DFT results

Crystal  Case  Theory  Remark  Result
otherwise clean GaN(11-20)  reaction H2O(g) + CH3* → OH* + CH4(g) (exchange with a surface group; the molecule's H atom bonds to the surface group's C atom, and the rest of the molecule stays on the surface) at a surface Ga atom, a neighbouring N bears H, 1.14 nm² cell  r²SCAN+rVV10  the saddle covers only part of the step; charges from the smooth valence density  Bader charge QB (reacting Ga, TS) 1.60 e; Bader charge QB (reacting C, TS) -0.50 e; Bader charge QB (reacting O, TS) -1.27 e; Bader charge QB (reacting H, TS) 0.41 e
F-terminated β-Ga2O3(010) (11.6 F/nm²)  ligand transfer F* + Hhfac → hfac* + HF, which hands hfac to a top Ga atom (originally bonded to 3 F and 2 O), 1.37 nm² cell  r²SCAN+rVV10  the surface is metastable, as it has a lower form  TS Bader partial charge on the reacting Ga atom 2.13 e; TS Bader partial charge on the reacting F atom -0.73 e; TS Bader partial charge on the reacting H atom 0.72 e